DFT results

Task: estimate the r²SCAN+rVV10 with HSE06 band edges result for the V_{Se} defect in MoCu2Se4 (space group P-42m).
Answer: (+/0) level relative to the valence band maximum 0.22 eV and (+/0) level's depth below the conduction band minimum 1.13 eV

Task: estimate the HSE06 hybrid DFT result for the Cu_{Nb} defect in ferroelectric NbLiO3 (remark: further charges may be stable).
Answer: (+/2−) level relative to the valence band maximum 1.70 eV, (+/2−) level's depth below the conduction band minimum 3.42 eV, (2−/3−) level relative to the valence band maximum 2.13 eV, (2−/3−) level's depth below the conduction band minimum 2.99 eV, (3−/4−) level relative to the valence band maximum 4.19 eV and (3−/4−) level's depth below the conduction band minimum 0.93 eV

Task: estimate the HSE06 hybrid DFT result for Ge on Ga's site in RuGa2 (space group Fddd).
Answer: (+/0) level relative to the valence band maximum 0.58 eV and (+/0) level's depth below the conduction band minimum 0.00 eV

Task: estimate the r²SCAN with HSE06 band edges result for the Li_{Zn} defect in ZnBeSi2As4 (space group I-4).
Answer: (0/−) level relative to the valence band maximum 0.05 eV and (0/−) level's depth below the conduction band minimum 1.71 eV

Task: estimate the HSE06 hybrid DFT result for the Ge_{Zr}–Sc_{Zr} center in baddeleyite (ZrO2).
Answer: (0/−) level relative to the valence band maximum 0.95 eV, (0/−) level's depth below the conduction band minimum 4.26 eV, (−/3−) level relative to the valence band maximum 3.85 eV and (−/3−) level's depth below the conduction band minimum 1.35 eV

Q: What does r²SCAN with HSE06 band edges give for the C_{O} defect in Ca2B6O11 (space group P2_1/c) (Wyck. 4e, frac. coords [0.11, 0.64, 0.03]) (remark: further charges may be stable)?
A: The (−/2−) level relative to the valence band maximum is 5.16 eV and the (−/2−) level's depth below the conduction band minimum is 2.36 eV.

Task: estimate the HSE06 hybrid DFT result for B on C's site next to Si on C's site in 4H-SiC (space group P63mc).
Answer: (+/0) level relative to the valence band maximum 1.01 eV, (+/0) level's depth below the conduction band minimum 2.13 eV, (0/−) level relative to the valence band maximum 1.36 eV and (0/−) level's depth below the conduction band minimum 1.78 eV

Q: What does r²SCAN with HSE06 band edges give for the N_{O} defect in rhombohedral LaOF?
A: The (3+/2+) level relative to the valence band maximum is 1.17 eV, the (3+/2+) level's depth below the conduction band minimum is 4.68 eV, the (0/−) level relative to the valence band maximum is 2.14 eV and the (0/−) level's depth below the conduction band minimum is 3.71 eV.

Task: estimate the HSE06 hybrid DFT result for the C_{O} defect in Ta4Ag2O11 (space group R-3c) (Wyckoff position 36f (0.03, 0.28, 0.53)) (remark: further charges may be stable).
Answer: (4+/2−) level relative to the valence band maximum 2.44 eV and (4+/2−) level's depth below the conduction band minimum 1.69 eV

Task: estimate the r²SCAN with HSE06 band edges result for interstitial H in BaWO4 (space group P21/c).
Answer: (+/0) level relative to the valence band maximum 3.75 eV and (+/0) level's depth below the conduction band minimum 1.39 eV

Task: estimate the HSE06 hybrid DFT result for the H_{i} defect in CsSbP2O8 (space group P-3).
Answer: (+/−) level relative to the valence band maximum 3.08 eV and (+/−) level's depth below the conduction band minimum 2.16 eV

Q: What does HSE06 hybrid DFT give for the Co_{Cu} defect in CuYBaSe3 (space group Cmcm)?
A: The (+/0) level relative to the valence band maximum is 1.01 eV and the (+/0) level's depth below the conduction band minimum is 0.77 eV.

Q: What does HSE06 hybrid DFT give for the Co_{Si} defect in 9R-BaSiO3 (Wyckoff position 6c at (0, 0, 0.38))?
A: The (0/−) level relative to the valence band maximum is 0.42 eV, the (0/−) level's depth below the conduction band minimum is 4.89 eV, the (−/2−) level relative to the valence band maximum is 1.89 eV, the (−/2−) level's depth below the conduction band minimum is 3.42 eV, the (2−/3−) level relative to the valence band maximum is 4.77 eV and the (2−/3−) level's depth below the conduction band minimum is 0.54 eV.

Task: estimate the HSE06 hybrid DFT result for the Al_{i} defect in HfO2 (space group Pca2_1) (remark: further charges may be stable).
Answer: (3+/+) level relative to the valence band maximum 4.67 eV, (3+/+) level's depth below the conduction band minimum 1.42 eV, (+/−) level relative to the valence band maximum 5.03 eV and (+/−) level's depth below the conduction band minimum 1.06 eV

Task: estimate the r²SCAN with HSE06 band edges result for the V_{N} defect in InN (remark: further charges may be stable).
Answer: (+/0) level relative to the valence band maximum 0.67 eV and (+/0) level's depth below the conduction band minimum 0.00 eV

Task: estimate the r2SCAN meta-GGA result for the V_{B} defect in cubic BN (remark: v_B(-3) may not be converged).
Answer: (2−/3−) level relative to the valence band maximum 3.01 eV

Task: estimate the HSE06 hybrid DFT result for the Mg_{Ga} defect in AlGaCu2Te4 (space group I-4).
Answer: (0/−) level relative to the valence band maximum 0.04 eV and (0/−) level's depth below the conduction band minimum 1.55 eV

Task: estimate the DD-RSH-CAM result for the Br_{S} defect in Pt2KS3 (space group R-3m).
Answer: (+/0) level relative to the valence band maximum 1.38 eV, (+/0) level's depth below the conduction band minimum 1.13 eV, (0/−) level relative to the valence band maximum 2.07 eV and (0/−) level's depth below the conduction band minimum 0.43 eV

Task: estimate the DD-RSH-CAM result for the Cl_{S} defect in YPS (space group Pnma) (Wyckoff position 4c at (0.49, 0.25, 0.69)).
Answer: (+/0) level relative to the valence band maximum 0.85 eV and (+/0) level's depth below the conduction band minimum 0.01 eV

Q: What does HSE06 hybrid DFT give for the Ga_{i} defect in defect chalcopyrite Ga2ZnSe4?
A: The (3+/+) level relative to the valence band maximum is 1.51 eV, the (3+/+) level's depth below the conduction band minimum is 1.01 eV, the (+/0) level relative to the valence band maximum is 2.49 eV and the (+/0) level's depth below the conduction band minimum is 0.03 eV.

Task: estimate the r²SCAN+rVV10 with HSE06 band edges result for the La_{Hg} defect in Cd2HgSe3 (space group Cc).
Answer: (+/0) level relative to the valence band maximum 0.93 eV and (+/0) level's depth below the conduction band minimum 0.01 eV

Q: What does r²SCAN with HSE06 band edges give for the H_{i} defect in ZnP2S6 (space group C2/c)?
A: The (+/−) level relative to the valence band maximum is 1.36 eV and the (+/−) level's depth below the conduction band minimum is 1.68 eV.

Task: estimate the r²SCAN with HSE06 band edges result for the O_{i} defect in scheelite-type MoBaO4.
Answer: (3+/2+) level relative to the valence band maximum 0.62 eV, (3+/2+) level's depth below the conduction band minimum 4.97 eV, (2+/+) level relative to the valence band maximum 0.72 eV, (2+/+) level's depth below the conduction band minimum 4.86 eV, (+/0) level relative to the valence band maximum 1.08 eV and (+/0) level's depth below the conduction band minimum 4.50 eV

Task: estimate the r²SCAN with HSE06 band edges result for the La_{Sr} defect in Ca5SrO6 (space group C2/m).
Answer: (+/0) level relative to the valence band maximum 5.16 eV and (+/0) level's depth below the conduction band minimum 0.03 eV